{"compound": "Al2GaZn", "space_group": "#160", "method": "G0W0 from r2SCAN", "lifetime of electrons at 2 eV by G0W0 [fs]": 14.6, "inelastic mean free path of electrons at 2 eV by G0W0 [nm]": 17.5, "inelastic mean free path of electrons at 5 eV by G0W0 [nm]": 3.9, "lifetime of holes at 2 eV by G0W0 [fs]": 14.3, "inelastic mean free path of holes at 2 eV by G0W0 [nm]": 16.3}
{"compound": "InCd3", "space_group": "#166", "method": "G0W0 from r2SCAN", "lifetime of electrons at 2 eV by G0W0 [fs]": 15.2, "inelastic mean free path of electrons at 2 eV by G0W0 [nm]": 23.3, "inelastic mean free path of electrons at 5 eV by G0W0 [nm]": 4.6, "lifetime of holes at 2 eV by G0W0 [fs]": 9.8, "inelastic mean free path of holes at 2 eV by G0W0 [nm]": 14.0}
{"compound": "Al3Ga4Mg", "space_group": "#123", "method": "G0W0 from r2SCAN", "lifetime of electrons at 2 eV by G0W0 [fs]": 15.6, "inelastic mean free path of electrons at 2 eV by G0W0 [nm]": 24.4, "inelastic mean free path of electrons at 5 eV by G0W0 [nm]": 3.9, "lifetime of holes at 2 eV by G0W0 [fs]": 11.6, "inelastic mean free path of holes at 2 eV by G0W0 [nm]": 16.2}
{"compound": "ordered WGe0.25Si1.75", "space_group": "#99", "system": "start: r²SCAN", "method": "G0W0 from r2SCAN", "lifetime of electrons at 2 eV by G0W0 [fs]": 20.5, "inelastic mean free path of electrons at 2 eV by G0W0 [nm]": 12.1, "lifetime of holes at 2 eV by G0W0 [fs]": 20.9, "inelastic mean free path of holes at 2 eV by G0W0 [nm]": 9.7, "inelastic mean free path of electrons at 5 eV by G0W0 [nm]": 3.0}
{"compound": "L12 ScAl3", "space_group": "Pm-3m", "method": "G0W0 from r2SCAN", "lifetime of electrons at 2 eV by G0W0 [fs]": 11.0, "inelastic mean free path of electrons at 2 eV by G0W0 [nm]": 5.6, "inelastic mean free path of electrons at 5 eV by G0W0 [nm]": 1.1, "lifetime of holes at 2 eV by G0W0 [fs]": 10.1, "inelastic mean free path of holes at 2 eV by G0W0 [nm]": 7.6}
{"compound": "SnAg3", "space_group": "#194", "system": "start: r²SCAN", "method": "G0W0 from r2SCAN", "lifetime of electrons at 2 eV by G0W0 [fs]": 16.9, "inelastic mean free path of electrons at 2 eV by G0W0 [nm]": 17.4, "lifetime of holes at 2 eV by G0W0 [fs]": 10.1, "inelastic mean free path of holes at 2 eV by G0W0 [nm]": 7.5, "inelastic mean free path of electrons at 5 eV by G0W0 [nm]": 3.5}
{"compound": "Be3CuPd2", "space_group": "#123", "method": "G0W0 from r2SCAN", "lifetime of electrons at 2 eV by G0W0 [fs]": 8.9, "inelastic mean free path of electrons at 2 eV by G0W0 [nm]": 9.4, "inelastic mean free path of electrons at 5 eV by G0W0 [nm]": 2.2, "lifetime of holes at 2 eV by G0W0 [fs]": 13.2, "inelastic mean free path of holes at 2 eV by G0W0 [nm]": 6.5}
{"compound": "Cu6AgZn6", "space_group": "I4/mmm", "system": "start: r²SCAN", "method": "G0W0 from r2SCAN", "lifetime of electrons at 2 eV by G0W0 [fs]": 19.9, "inelastic mean free path of electrons at 2 eV by G0W0 [nm]": 20.9, "lifetime of holes at 2 eV by G0W0 [fs]": 18.8, "inelastic mean free path of holes at 2 eV by G0W0 [nm]": 10.2, "inelastic mean free path of electrons at 5 eV by G0W0 [nm]": 4.9}
{"compound": "B2 AlRu", "method": "G0W0 from r2SCAN", "lifetime of electrons at 2 eV by G0W0 [fs]": 6.7, "inelastic mean free path of electrons at 2 eV by G0W0 [nm]": 3.5, "inelastic mean free path of electrons at 5 eV by G0W0 [nm]": 2.2, "lifetime of holes at 2 eV by G0W0 [fs]": 2.1, "inelastic mean free path of holes at 2 eV by G0W0 [nm]": 0.7}
{"compound": "WTiC2", "space_group": "#166", "method": "G0W0 from r2SCAN", "lifetime of electrons at 2 eV by G0W0 [fs]": 7.9, "inelastic mean free path of electrons at 2 eV by G0W0 [nm]": 3.1, "inelastic mean free path of electrons at 5 eV by G0W0 [nm]": 0.8, "lifetime of holes at 2 eV by G0W0 [fs]": 11.6, "inelastic mean free path of holes at 2 eV by G0W0 [nm]": 7.2}
{"compound": "Ga8AuMg2", "space_group": "#123", "system": "start: r²SCAN", "method": "G0W0 from r2SCAN", "lifetime of electrons at 2 eV by G0W0 [fs]": 12.2, "inelastic mean free path of electrons at 2 eV by G0W0 [nm]": 11.6, "lifetime of holes at 2 eV by G0W0 [fs]": 10.7, "inelastic mean free path of holes at 2 eV by G0W0 [nm]": 11.4, "inelastic mean free path of electrons at 5 eV by G0W0 [nm]": 2.8}
{"compound": "Re3TaC2", "space_group": "#187", "method": "G0W0 from r2SCAN", "lifetime of electrons at 2 eV by G0W0 [fs]": 12.2, "inelastic mean free path of electrons at 2 eV by G0W0 [nm]": 6.4, "inelastic mean free path of electrons at 5 eV by G0W0 [nm]": 1.1, "lifetime of holes at 2 eV by G0W0 [fs]": 6.8, "inelastic mean free path of holes at 2 eV by G0W0 [nm]": 2.3}